Computed values

## monoclinic GaAl2As3 [Cc, no. 9], calculated at 300 K
r2SCAN results
phonon thermal conductivity: 41 W/(m K)
lattice thermal conductivity without isotope scattering: 41 W/(m K)
lattice thermal conductivity of a polycrystal with 100 nm grains: 12 W/(m K)
phonon thermal diffusivity Dph: 25 mm²/s
volumetric heat capacity at constant volume: 1.63 MJ/(m³ K)
heat-capacity-weighted anharmonic phonon linewidth as a percentage of frequency: 0.32

## orthorhombic Li2SiO3 [Cmc2_1, no. 36], calculated at 600 K
r2SCAN results
phonon thermal conductivity: 6.3 W/(m K)
lattice thermal conductivity without isotope scattering: 6.4 W/(m K)
lattice thermal conductivity of a polycrystal with 100 nm grains: 5.1 W/(m K)
phonon thermal diffusivity Dph: 1.7 mm²/s
volumetric heat capacity at constant volume: 3.72 MJ/(m³ K)
heat-capacity-weighted anharmonic phonon linewidth as a percentage of frequency: 3.5

## IrF4 [Fdd2], at 600 K
r2SCAN results
lattice thermal conductivity along the a axis: 2.4 W/(m K)
κ_lat (b axis): 2.7 W/(m K)
κph ∥ c: 1.2 W/(m K)

## trigonal Li3LaAs2 [P-3m1, no. 164], calculated at 300 K
r2SCAN results
lattice thermal conductivity along the a axis: 3.5 W/(m K)
κ_lat (b axis): 3.5 W/(m K)
κph ∥ c: 3.3 W/(m K)

## orthorhombic Cd2ZnSe2S [Cmc2_1, no. 36], calculated at 300 K
r2SCAN+rVV10 results
phonon thermal conductivity: 4.8 W/(m K)
lattice thermal conductivity without isotope scattering: 4.9 W/(m K)
lattice thermal conductivity of a polycrystal with 100 nm grains: 2.2 W/(m K)
phonon thermal diffusivity Dph: 3.1 mm²/s
volumetric heat capacity at constant volume: 1.56 MJ/(m³ K)
heat-capacity-weighted anharmonic phonon linewidth as a percentage of frequency: 2.1

## orthorhombic YPdAs [Pnma, no. 62], calculated at 600 K
r2SCAN results
remark: metallic, and in good metals electrons carry most of the heat; the lattice part leaves out scattering by electrons, so may be too high
phonon thermal conductivity: 1.0 W/(m K)
lattice thermal conductivity without isotope scattering: 1.0 W/(m K)
lattice thermal conductivity of a polycrystal with 100 nm grains: 0.88 W/(m K)
phonon thermal diffusivity Dph: 0.49 mm²/s
volumetric heat capacity at constant volume: 2.13 MJ/(m³ K)
heat-capacity-weighted anharmonic phonon linewidth as a percentage of frequency: 5.6

## MgCoSnO4 [Imma], at 600 K
r2SCAN+U results
phonon thermal conductivity: 9.7 W/(m K)
lattice thermal conductivity without isotope scattering: 9.8 W/(m K)
lattice thermal conductivity of a polycrystal with 100 nm grains: 5.7 W/(m K)
phonon thermal diffusivity Dph: 2.9 mm²/s
volumetric heat capacity at constant volume: 3.30 MJ/(m³ K)
heat-capacity-weighted anharmonic phonon linewidth as a percentage of frequency: 2.6

## monoclinic Ca4Hf4O11 [Pm, no. 6], calculated at 600 K
r2SCAN results
phonon thermal conductivity: 2.0 W/(m K)
lattice thermal conductivity without isotope scattering: 2.0 W/(m K)
lattice thermal conductivity of a polycrystal with 100 nm grains: 1.8 W/(m K)
phonon thermal diffusivity Dph: 0.70 mm²/s
volumetric heat capacity at constant volume: 2.92 MJ/(m³ K)
heat-capacity-weighted anharmonic phonon linewidth as a percentage of frequency: 7.2

## CaMnSi2O6 [C2/c], at 300 K
r2SCAN+U results
lattice thermal conductivity along the a axis: 4.5 W/(m K)
κ_lat (b axis): 4.0 W/(m K)
κph ∥ c: 7.7 W/(m K)

## perovskite NdScO3, calculated at 300 K
r2SCAN results
phonon thermal conductivity: 5.2 W/(m K)
lattice thermal conductivity without isotope scattering: 5.2 W/(m K)
lattice thermal conductivity of a polycrystal with 100 nm grains: 3.2 W/(m K)
phonon thermal diffusivity Dph: 2.0 mm²/s
volumetric heat capacity at constant volume: 2.56 MJ/(m³ K)
heat-capacity-weighted anharmonic phonon linewidth as a percentage of frequency: 2.4

## Ga5As3Se3 [Pmm2], at 600 K
r2SCAN+rVV10 results
lattice thermal conductivity along the a axis: 6.4 W/(m K)
κ_lat (b axis): 2.9 W/(m K)
κph ∥ c: 3.9 W/(m K)

## FeSi-type CoSi, calculated at 300 K
r2SCAN results
phonon thermal conductivity: 16 W/(m K)
lattice thermal conductivity without isotope scattering: 16 W/(m K)
lattice thermal conductivity of a polycrystal with 100 nm grains: 11 W/(m K)
phonon thermal diffusivity Dph: 4.7 mm²/s
volumetric heat capacity at constant volume: 3.32 MJ/(m³ K)
heat-capacity-weighted anharmonic phonon linewidth as a percentage of frequency: 0.71
observed: thermal conductivity = 13 W/(m K) (298 K)

## orthorhombic Ba3Sr4O7 [Immm, no. 71], calculated at 300 K
r2SCAN results
phonon thermal conductivity: 2.2 W/(m K)
lattice thermal conductivity without isotope scattering: 2.2 W/(m K)
lattice thermal conductivity of a polycrystal with 100 nm grains: 1.8 W/(m K)
phonon thermal diffusivity Dph: 1.1 mm²/s
volumetric heat capacity at constant volume: 2.01 MJ/(m³ K)
heat-capacity-weighted anharmonic phonon linewidth as a percentage of frequency: 7.1

## CoCrS3 [P21/m], at 600 K
r2SCAN results
lattice thermal conductivity along the a axis: 4.5 W/(m K)
κ_lat (b axis): 8.8 W/(m K)
κph ∥ c: 3.2 W/(m K)

## tetragonal SrCu2O2 [I4_1/amd, no. 141], calculated at 300 K
r2SCAN results
phonon thermal conductivity: 2.6 W/(m K)
lattice thermal conductivity without isotope scattering: 2.6 W/(m K)
lattice thermal conductivity of a polycrystal with 100 nm grains: 2.0 W/(m K)
phonon thermal diffusivity Dph: 1.1 mm²/s
volumetric heat capacity at constant volume: 2.42 MJ/(m³ K)
heat-capacity-weighted anharmonic phonon linewidth as a percentage of frequency: 5.7

## Cr2TiO5 [Cmcm], at 600 K
r2SCAN+U results
lattice thermal conductivity along the a axis: 14 W/(m K)
κ_lat (b axis): 13 W/(m K)
κph ∥ c: 14 W/(m K)

## monoclinic ordered ZnSnSb0.5As1.5 [C2, no. 5], calculated at 600 K
r2SCAN+rVV10 results
phonon thermal conductivity: 5.9 W/(m K)
lattice thermal conductivity without isotope scattering: 5.9 W/(m K)
lattice thermal conductivity of a polycrystal with 100 nm grains: 3.1 W/(m K)
phonon thermal diffusivity Dph: 3.8 mm²/s
volumetric heat capacity at constant volume: 1.55 MJ/(m³ K)
heat-capacity-weighted anharmonic phonon linewidth as a percentage of frequency: 2.4

## monoclinic GeSi2Se6 [C2/c, no. 15], calculated at 300 K
r2SCAN+rVV10 results
lattice thermal conductivity along the a axis: 2.1 W/(m K)
κ_lat (b axis): 1.6 W/(m K)
κph ∥ c: 1.7 W/(m K)

## CoSb2O4 [P42/m], at 300 K
r2SCAN+U results
phonon thermal conductivity: 2.6 W/(m K)
lattice thermal conductivity without isotope scattering: 2.7 W/(m K)
lattice thermal conductivity of a polycrystal with 100 nm grains: 2.1 W/(m K)
phonon thermal diffusivity Dph: 1.2 mm²/s
volumetric heat capacity at constant volume: 2.14 MJ/(m³ K)
heat-capacity-weighted anharmonic phonon linewidth as a percentage of frequency: 2.4

## CdGeO3 perovskite [Pnma, no. 62], calculated at 600 K
r2SCAN results
phonon thermal conductivity: 3.7 W/(m K)
lattice thermal conductivity without isotope scattering: 3.7 W/(m K)
lattice thermal conductivity of a polycrystal with 100 nm grains: 3.0 W/(m K)
phonon thermal diffusivity Dph: 0.98 mm²/s
volumetric heat capacity at constant volume: 3.76 MJ/(m³ K)
heat-capacity-weighted anharmonic phonon linewidth as a percentage of frequency: 6.1

## Ca2LaRuO6 [P-1], at 300 K
r2SCAN results
phonon thermal conductivity: 2.7 W/(m K)
lattice thermal conductivity without isotope scattering: 2.7 W/(m K)
lattice thermal conductivity of a polycrystal with 100 nm grains: 2.0 W/(m K)
phonon thermal diffusivity Dph: 1.1 mm²/s
volumetric heat capacity at constant volume: 2.51 MJ/(m³ K)
heat-capacity-weighted anharmonic phonon linewidth as a percentage of frequency: 3.2

## Cu2WO5 [C2/m], at 300 K
r2SCAN results
lattice thermal conductivity along the a axis: 1.8 W/(m K)
κ_lat (b axis): 1.1 W/(m K)
κph ∥ c: 1.2 W/(m K)

## tetragonal LaPS4 [I4_1/acd, no. 142], calculated at 300 K
r2SCAN+rVV10 results
phonon thermal conductivity: 2.3 W/(m K)
lattice thermal conductivity without isotope scattering: 2.3 W/(m K)
lattice thermal conductivity of a polycrystal with 100 nm grains: 1.3 W/(m K)
phonon thermal diffusivity Dph: 1.6 mm²/s
volumetric heat capacity at constant volume: 1.45 MJ/(m³ K)
heat-capacity-weighted anharmonic phonon linewidth as a percentage of frequency: 1.9

## trigonal GaSiAsS [P3m1, no. 156], calculated at 300 K
r2SCAN+rVV10 results
phonon thermal conductivity: 31 W/(m K)
lattice thermal conductivity without isotope scattering: 33 W/(m K)
lattice thermal conductivity of a polycrystal with 100 nm grains: 13 W/(m K)
phonon thermal diffusivity Dph: 19 mm²/s
volumetric heat capacity at constant volume: 1.63 MJ/(m³ K)
heat-capacity-weighted anharmonic phonon linewidth as a percentage of frequency: 0.51